First-principles data

According to DFT (r2SCAN), an O atom (bonded to 1 In, 1 Ga and 2 Zn; 3.84 Å from the defect) at interstitial H (charge +1; as a hydroxyl; nearest metals In at 2.5 Å, In at 2.7 Å, In at 2.8 Å, Zn at 2.9 Å and Zn at 3.1 Å) in amorphous In-Ga-Zn oxide (In:Ga:Zn = 2:1:3) (remark: such values missed their lab check; a learned potential made the glass; the sign means little, as η is near 1) has an electric quadrupole coupling constant C_Q of the O-17 nucleus of -2.67 MHz and a quadrupolar asymmetry parameter ηQ of 0.94.
At the r²SCAN-D4//ωB97X-D3(BJ) level, the gas-phase protolysis Pt(CH3)2(NH2)Cp + NH3 → Pt(CH3)(NH2)2Cp + CH4 (remark: the same calculation in ωB97M-V missed its lab check on transition metals' reaction enthalpies) shows a heat of reaction ΔH at 298 K of 21.9 kJ mol⁻¹.
At the DFT (r2SCAN) level, an O vacancy defect near the interface of an amorphous SiO2 film with a β-Ga2O3(-201) substrate (3.7 Å into the β-Ga2O3 from interface 1, at a site bonded to 3 Ga, Fermi level at the VBM of β-Ga2O3, against O2 molecules) (remark: one site in one model; a nearby site is lower; a lower state of another sort isn't counted; not converged with the cell's size; not checked against measurements) shows a formation energy of the +2 charge state of 0.94 eV.
According to HSE06 on r²SCAN geometries, an O atom (bonded to 1 In, 1 Ga and 1 Zn; 3.91 Å from the defect) at interstitial H (charge -1; as H on metal; nearest metals In at 1.7 Å, Ga at 1.8 Å, Ga at 2.5 Å, Zn at 3.1 Å and Ga at 3.4 Å) in In-Ga-Zn oxide (amorphous, 1:2:1 metal atomic ratio) (remark: such values missed their lab check; a learned potential made the glass; usually not the lowest form at this charge; includes a lasting rearrangement of the glass) has an electric quadrupole coupling constant C_Q of the O-17 nucleus of 6.04 MHz.
At the HSE06-D3(BJ)//r²SCAN+rVV10 level, the ligand transfer F* + B(CH3)3 → CH3* + BF(CH3)2, which hands CH3 to a top La atom (originally bonded to 9 F) on LaF3 surface with (0001) orientation (A = 1.33 nm² per surface cell) (remark: r2SCAN+rVV10 missed its lab check on barriers; a higher saddle may lie on the way; a lower path may exist; the barrier may be largely the molecule's release from another site; the saddle covers only a later part of the step; the saddle covers only part of the step) shows a reverse activation energy from the adsorbed products of 0.38 eV.
According to HSE06 on r²SCAN geometries, an O atom (bonded to 1 In and 3 Ga; 3.37 Å from the defect) at an O vacancy holding one H (charge +1; as H on metal; the missing O was bonded to 3 In and 1 Ga; nearest metals In at 2.0 Å, In at 2.1 Å, Ga at 2.1 Å, In at 2.7 Å and Ga at 3.7 Å) in amorphous In-Ga oxide (In:Ga = 3:1) (remark: such values missed their lab check; a learned potential made the glass) has an electric quadrupole coupling constant C_Q of the O-17 nucleus of 3.28 MHz.
According to DFT (LDA), zinc-blende-type AlN alloyed with Ga and Lu at cation fractions of 4.17% and 4.17%, respectively (no applied stress, one SQS realization with cell contents Al44Ga2Lu2N48) (remark: not checked against measurements) has an energy relative to the wurtzite-type (B4) structure of 47.2 meV per formula unit.
According to hybrid DFT (HSE06), an H-occupied O vacancy in amorphous In-Ga oxide with In:Ga = 1:2 (average of 3 sites, each surrounded by 1 In + 3 Ga) (remark: a learned potential made the glass; not checked against measurements; leaves out levels buried in the valence band; some of its traps are shallow in r2SCAN, and may ionise in a larger cell) has an occupied KS defect level relative to the CBM, charge state -1 of -0.88 eV.
According to ωB97X-D3(BJ), an intermediate of the gas-phase ligand exchange Ti(N(CH3)2)2Cl2 + BH3 → TiH(N(CH3)2)Cl2 + BH2N(CH3)2 (total spin 0, having both the existing and the new bonds) has a distance between the Ti and N atoms whose bond is broken in the reaction of 2.12 angstrom, a Ti–N Mayer BO (bond cleaved in the reaction) of 0.48, a distance between the B and H atoms whose bond is broken in the reaction of 1.26 angstrom, a B–H Mayer BO (bond cleaved in the reaction) of 0.71, a Ti-H internuclear distance for the bond formed in going from reactants to products of 2.02 angstrom and a Mayer bond order of the Ti–H bond formed in the reaction of 0.21.
According to hybrid DFT (HSE06), the N-N pair (N_O–N_O) in HfZrO4 (HZO) in Pc (polar orthorhombic phase, Hf and Zr in alternate (001) planes, charge +3, spin 1/2, on the O site with 2 Hf and 1 Zr at a mean 2.11 Å and the O site with 2 Hf and 2 Zr at a mean 2.19 Å, about C1 symmetry, nucleus: Zr with 5 O at 1.97 to 2.20 Å and 2 N at 2.26 to 2.42 Å, 2.42 Å from the atom with the most spin) has a f component of the site's PAW-sphere spin magnetisation of 0.002 electrons.
According to rev-vdW-DF2 with HSE06 band edges, Rh at the In position in wurtzite indium(III) nitride in P63mc (chemical potentials referenced to the elemental phases) (remark: an unsure finite-size correction; not checked against measurements) has an energy of defect formation with the Fermi level at the gap centre of 1.42 eV and a most stable charge state with the Fermi level at midgap of 2 e.
According to r²SCAN on HSE06 geometries, Mn at the Si position in zinc-blende SiGe (an ordered alloy, charge -1, spin 2, about Cs symmetry, nucleus: Mn with 4 Ge at 2.46 to 2.52 Å, part of the defect and with the most spin) (remark: transition-metal guests' couplings missed their lab check; may be spin-contaminated; the orbital term is left out, and may be large) has a ⁵⁵Mn isotropic hyperfine coupling constant of 8.86 MHz and a dipolar part T of the ⁵⁵Mn hyperfine interaction (A∥ = a_iso + 2T) of -9.26 MHz.
According to DFT (r2SCAN), cleavage fracture on (111) planes in TiRu in Pm-3m (complementary Ti- and Ru-terminated surfaces, initial interplanar distance 0.89 Å at the cleavage plane) (remark: r2SCAN probably overstates the clean faces' magnetism) has a cleavage stress σ at an opening of 0.15 Å (unrelaxed) of 17.9 GPa, a cleavage stress σ at an opening of 0.3 Å (unrelaxed) of 29.5 GPa, a cleavage stress σ at an opening of 0.45 Å (unrelaxed) of 35.9 GPa, a cleavage stress σ at an opening of 0.6 Å (unrelaxed) of 38.5 GPa, a cleavage stress σ at an opening of 0.66 Å (unrelaxed) of 38.6 GPa and a cleavage stress σ at an opening of 0.8 Å (unrelaxed) of 37.6 GPa.
According to PBE0-D3(BJ)/SMD//B3LYP-D4 with 12 explicit outer waters, the dissociation of [Sc(C4H5O6)(H2O)6]²⁺ into [Sc(C4H4O6)(H2O)4]⁺, H⁺ and 2 H2O in water (ligand, in any protonation state: L-tartrate) (remark: the same calculation in ωB97M-V/SMD missed its lab check; the method's mean absolute error on like measurements is 2.2 log units) has an acid dissociation constant (pKa) at 25 °C of -4.1.
At the r²SCAN+rVV10 level, a 6-layer WS2 slab with layer registry AbA BcB CaC AbA CaC BcB, anions in capitals (stacking notation starts at the bottom, capitals mark anions) shows a unit-cell parameter frozen at the single-layer value of 3.173 angstrom, an electrostatic potential offset between vacuum plateaus (top minus bottom) of -55.2 mV and an out-of-plane polarization P_2D (positive upward) of -0.489 pC/m.
At the detailed balance with unit sticking on RPBE//rev-vdW-DF2 level, chd adsorbed on Al/Ru-terminated RuAl(110) (chd: 1,3-cyclohexadiene) (remark: the same calculation in rev-vdW-DF2 missed its lab check on binding energies) shows a log₁₀ of the desorption rate coefficient in s⁻¹ at 200 °C of 10.6, a log₁₀ of the desorption rate coefficient in s⁻¹ at 300 °C of 11.8 and a log₁₀ of the desorption rate coefficient in s⁻¹ at 400 °C of 12.7.